* Al2Rb2SeS3 (space group P1, triclinic): PBEsol optical transition energy (median) 6.748 eV, energy relative to the composition-weighted average of RbAlS2 and RbAlSe2 in their C2/c forms 1.644 meV per atom
* Ru3Pd5Cr (space group Imm2, orthorhombic): PBEsol average nearest-neighbor distance around Pd (CN = 12) 2.700 Å
* VTa2 (space group P4/mmm, tetragonal): r²SCAN+D3(BJ)-ATM atomic volume 16.4 A^3/atom
* InGa5P6 (space group R3), Cd substituting for In, 1 in 4: HSE06 (remark: doubtful) energy of substitution 1.41 eV
* Cu5AgPt4(101) surface (space group P4/mmm, tetragonal), 8.1 Å thick: HSE06 N(E) within ~0.2 eV of EF 0.340 states/eV per atom
* ZnRu4Ti5 (space group P4/mmm, tetragonal), neutral vacancy on the Ti sublattice (VTi) (site 1 of 3), 40-atom cell, μi = μi(pure element): r2SCAN (remark: doubtful) formation enthalpy 4.26 eV
* Sr2IrGa2 (space group C2/m), neutral Ga interstitial, 30-atom cell, from the pure elements: PET-OMat-S (machine-learned potential) formation enthalpy 0.59 eV
* La2GeI2 (space group R-3m), As substituting for Ge, 1 in 7: HSE06+D3(BJ) (remark: doubtful: it includes the strain energy of another functional's geometry) energy of substitution -1.95 eV
* Rh2CeGe2 (space group I4/mmm, tetragonal): EV93 computed Eg 0.00 eV
* VZrN2 (space group I41/amd, tetragonal), Co-on-vanadium substitution (Co_{V}), substitution level 1/8: r2SCAN (remark: not the ground state) energy of substitution 1.96 eV
* Ca4AuSnN2 (space group Amm2), (010) surface, 7.0 Å film: optB88-vdW (remark: doubtful: it includes the strain energy of another functional's geometry) E_surf 1.13 J m⁻²
* La3Te2S (space group P-3m1, trigonal), neutral vacancy on the La sublattice (VLa) (next to 6 Te), 24-atom supercell: HSE06 N(E) within ~0.4 eV of EF 0.399 states/eV per atom